At the r²SCAN molecular dynamics level, one impact of a neutral 35 eV Ar atom on free-standing single-layer hexagonal BN (θ = 0°, impact point 0.1 Å from the uppermost B atom, impact parameter 0.10 Å to a top-level B and 1.38 Å to a top-level N, T_s = 0 K, depth positive below the highest host atom, negative above) (remark: one trajectory, not a mean) shows a depth of the projectile at t = 1 fs of -3.47 Å, a depth of the projectile at t = 6 fs of -2.82 Å, a depth of the projectile at t = 11 fs of -2.17 Å, a depth of the projectile at t = 16.3 fs of -1.53 Å, a depth of the projectile at t = 21.1 fs of -1.06 Å and a depth of the projectile at t = 24.5 fs of -0.88 Å.
According to r²SCAN molecular dynamics, one impact of a neutral 5 eV F atom on p(2×2) asymmetric-dimer model of clean Si(100) (incident perpendicular to a 0 K slab, targeted 0.1 Å from the uppermost Si atom, undeflected path passing 0.10 Å from a top Si atom and 1.82 Å from one 1.4 Å below the top, depths positive below and negative above the uppermost host atom) (remark: one trajectory, not a mean) has a depth of the projectile at t = 94.4 fs of -1.35 Å, a depth of the projectile at t = 127.4 fs of -0.75 Å, a depth of the projectile at t = 169.5 fs of 0.28 Å, a depth of the projectile at t = 217.5 fs of -0.07 Å, a depth of the projectile at t = 237.3 fs of -0.34 Å and a depth of the projectile at t = 297.3 fs of -0.59 Å.
At the r²SCAN molecular dynamics level, one impact of a neutral 25 eV Ar atom on WSe2 monolayer (normal incidence (polar angle 0°), impact parameter 0.1 Å to the highest W atom and 1.84 Å and 1.87 Å to two top-layer Se atoms, slab temperature 0 K, depths below the host's topmost atom, negative above) (remark: one trajectory, not a mean) shows a depth of the projectile at t = 45.4 fs of -0.19 Å, a depth of the projectile at t = 63.8 fs of -0.81 Å, a depth of the projectile at t = 77 fs of -1.47 Å, a depth of the projectile at t = 89.3 fs of -2.12 Å, a depth of the projectile at t = 101.4 fs of -2.77 Å and a depth of the projectile at t = 113.5 fs of -3.42 Å.
According to r²SCAN molecular dynamics, one impact of a neutral 50 eV Ar atom on α-quartz SiO2(0001) with 9.7 geminal silanols per nm², after adding 2.8 HCl per nm² (incident along the normal, on a line that passes 1.88 Å from Cl 2.1 Å above the top and 0.48 Å from H 0.6 Å above the top, slab at 0 K, depths below the host's highest atom, negative above it) (remark: the slab is thin for this impact; one trajectory, not a mean) has a depth of the projectile at t = 26.5 fs of -1.48 Å, a depth of the projectile at t = 29.8 fs of -1.09 Å, a depth of the projectile at t = 52.6 fs of 0.13 Å, a depth of the projectile at t = 130.4 fs of 1.34 Å, a depth of the projectile at t = 243.5 fs of -0.77 Å and a depth of the projectile at t = 314.6 fs of -2.46 Å.
At the r²SCAN molecular dynamics level, one impact of a neutral 25 eV Ar atom on monolayer of WS2 (incident along the normal, aimed at a point 0.1 Å from the highest W atom, on a line that passes 1.77 Å from S at the top and 1.80 Å from S at the top, slab at 0 K, depths below the host's highest atom, negative above it) (remark: one trajectory, not a mean) shows a depth of the projectile at t = 1.2 fs of -3.27 Å, a depth of the projectile at t = 7.1 fs of -2.62 Å, a depth of the projectile at t = 13.1 fs of -1.97 Å, a depth of the projectile at t = 19.4 fs of -1.33 Å, a depth of the projectile at t = 27.1 fs of -0.70 Å and a depth of the projectile at t = 38.6 fs of -0.22 Å.
At the r²SCAN molecular dynamics level, one impact of a neutral 25 eV Ar atom on hydroxylated m-HfO2 (-111) bearing 2.3 on-top and 2.3 bridge-bonded OH/nm², after replacement of OH by Cl at 4.6/nm² (polar angle 0°, aim 0.1 Å from highest Hf, trajectory clearing Cl at 1.2 Å above the top by 1.97 Å and Hf at 0.3 Å below the top by 0.10 Å, T_slab = 0 K, depth origin at the host's highest atom, positive downward) (remark: one trajectory, not a mean) shows a depth of the projectile at t = 1.2 fs of -4.33 Å, a depth of the projectile at t = 7.1 fs of -3.68 Å, a depth of the projectile at t = 13 fs of -3.04 Å, a depth of the projectile at t = 19 fs of -2.40 Å, a depth of the projectile at t = 25.2 fs of -1.78 Å and a depth of the projectile at t = 33.4 fs of -1.24 Å.
According to r²SCAN molecular dynamics, one impact of a neutral 50 eV Ar atom on rearranged form of bare β-Si3N4(0001) (incident at 55° from the normal, on a line that passes 0.82 Å from N 0.5 Å below the top and 1.53 Å from Si 1.9 Å below the top, slab at 0 K, depths below the host's highest atom, negative above it) (remark: one trajectory, not a mean) has a depth of the projectile at t = 115.5 fs of -2.25 Å.
According to r²SCAN molecular dynamics, one impact of a neutral 75 eV Ar atom on pristine copper (111) surface (θ_i = 0° from the normal, aim point 0.1 Å off the center of the widest top-layer gap, impact parameter b = 1.36 Å (top Cu) and 1.47 Å (top Cu), T_slab = 0 K, depth = 0 at the topmost host atom, positive downward) (remark: one trajectory, not a mean) has a depth of the projectile at t = 22.7 fs of 0.16 Å, a depth of the projectile at t = 27.3 fs of 0.81 Å, a depth of the projectile at t = 48.4 fs of 2.90 Å, a depth of the projectile at t = 137.6 fs of 0.63 Å, a depth of the projectile at t = 243 fs of -2.52 Å and a depth of the projectile at t = 303.9 fs of -5.05 Å.
According to r²SCAN molecular dynamics, one impact of a neutral 15 eV He atom on pristine tungsten (100) surface (normal incidence, impact parameters 1.18 Å to top-layer W and 1.37 Å to W at depth 1.5 Å, slab at 0 K, depth measured from the topmost host atom, positive inward) (remark: one trajectory, not a mean) has a depth of the projectile at t = 436.4 fs of 1.99 Å.
According to r²SCAN molecular dynamics, one impact of a neutral 25 eV Kr atom on (100)-oriented Si0.5Ge0.5 (2×1 surface reconstruction, termination of 1 Cl/dimer atom) (normal incidence, aimed 0.1 Å from the highest Si atom, on a line passing 0.64 Å from an Cl 1.9 Å above the top and 0.10 Å from an Si at the top, slab at 0 K, depths below the host's highest atom, negative above it) (remark: one trajectory, not a mean) has a depth of the projectile at t = 1.3 fs of -5.69 Å, a depth of the projectile at t = 9.8 fs of -5.04 Å, a depth of the projectile at t = 18.5 fs of -4.39 Å, a depth of the projectile at t = 27.5 fs of -3.75 Å, a depth of the projectile at t = 33.7 fs of -3.37 Å and a depth of the projectile at t = 40.4 fs of -3.07 Å.
According to r²SCAN molecular dynamics, one impact of a neutral 50 eV Ar atom on bare TiN(100) (incident at 75° from the normal, on a line that passes 1.24 Å from N at the top and 1.97 Å from Ti 0.2 Å below the top, slab at 0 K, depths below the host's highest atom, negative above it) (remark: one trajectory, not a mean) has a depth of the projectile at t = 0.8 fs of -4.14 Å, a depth of the projectile at t = 5 fs of -3.97 Å, a depth of the projectile at t = 9.2 fs of -3.80 Å, a depth of the projectile at t = 13.4 fs of -3.63 Å, a depth of the projectile at t = 17.6 fs of -3.47 Å and a depth of the projectile at t = 21.8 fs of -3.30 Å.